- gaseous Ru(cyclo[C(CH2CH2)CHCHCHCHCH])(CH2CHCHCH2): ωB97M-V//ωB97X-D3(BJ) multiplicity of the most stable spin state 2
- gaseous GeOI⁺, rearranged, cation of: iodooxogermanium: ωB97M-V//ωB97X-D3(BJ) ground state multiplicity M 1
- gaseous AlMe2(NMe3)⁻, anion of: dimethyl(trimethylamine)aluminium: ωB97M-V//ωB97X-D3(BJ) ground state multiplicity M 1
- gaseous CoBr2: ωB97M-V//PBE0-D3(BJ) electronic ground-state spin multiplicity 4
- gaseous Ru(CH3)Cp(CO)2: ωB97M-V//PBE0-D3(BJ) electronic ground-state spin multiplicity 1
- gaseous Ru(OH)2⁻, anion of: dihydroxoruthenium: ωB97M-V//ωB97X-D3(BJ) ground state multiplicity M 4
- gaseous IrBr2: ωB97M-V//PBE0-D3(BJ) (remark: spin-orbit coupling is treated only roughly) electronic ground-state spin multiplicity 4
- gaseous PbF⁻, anion of: lead monofluoride: ωB97M-V//ωB97X-D3(BJ) ground state multiplicity M 3
- gaseous TiCl(NH2)⁻, anion of: amidochlorotitanium: ωB97M-V//ωB97X-D3(BJ) ground state multiplicity M 2
- gaseous Ru(C6H6)(C4H6)⁻, anion of: (benzene)(butadiene)ruthenium: ωB97M-V//ωB97X-D3(BJ) (remark: the ion is at best metastable) ground state multiplicity M 2
- gaseous Co(dmamp)3, dmamp: 1-dimethylamino-2-methyl-2-propoxo: ωB97M-V//PBE0-D3(BJ) (remark: a ground state's spin is unsure) electronic ground-state spin multiplicity 5
- gaseous Cp⁺, cation of: cyclopentadienyl radical: ωB97M-V//ωB97X-D3(BJ) ground state multiplicity M 3
- gaseous VCl2⁺, cation of: vanadium dichloride: ωB97M-V//ωB97X-D3(BJ) ground state multiplicity M 3
- gaseous Ni(OMe)⁻, anion of: methoxonickel: ωB97M-V//ωB97X-D3(BJ) (remark: a ground state's spin is unsure; an electronic state is unsure) ground state multiplicity M 3
- gaseous BiMe⁻, anion of: methylbismuth: ωB97M-V//ωB97X-D3(BJ) ground state multiplicity M 2
- gaseous PtCl⁻, anion of: platinum monochloride: ωB97M-V//ωB97X-D3(BJ) ground state multiplicity M 1
- gaseous GeCl(OEt), name: chloro(ethoxo)germanium: ωB97M-V//ωB97X-D3(BJ) ground state multiplicity M 1
- gaseous TiCpCl2⁻, anion of: dichloro(cyclopentadienyl)titanium: ωB97M-V//ωB97X-D3(BJ) ground state multiplicity M 3
- gaseous SnCl2(NEt2)⁺, in loosely held pieces, cation of: dichloro(diethylamido)tin: ωB97M-V//ωB97X-D3(BJ) ground state multiplicity M 1
- gaseous PtBr3⁻, anion of: platinum tribromide: ωB97M-V//ωB97X-D3(BJ) ground state multiplicity M 1
- gaseous ZrCpCl2⁻, anion of: dichloro(cyclopentadienyl)zirconium: ωB97M-V//ωB97X-D3(BJ) (remark: a ground state's spin is unsure) ground state multiplicity M 3
- gaseous Mo(CO)(NH3)⁺, cation of: ammine(carbonyl)molybdenum: ωB97M-V//ωB97X-D3(BJ) ground state multiplicity M 6
- gaseous Mo(O)H⁻, anion of: hydridooxomolybdenum: ωB97M-V//ωB97X-D3(BJ) (remark: a ground state's spin is unsure) ground state multiplicity M 5
- gaseous Rh(Me-amd)(C2H4)2⁺, cation of: (N,N'-dimethylacetamidinato)bis(ethylene)rhodium: ωB97M-V//ωB97X-D3(BJ) ground state multiplicity M 2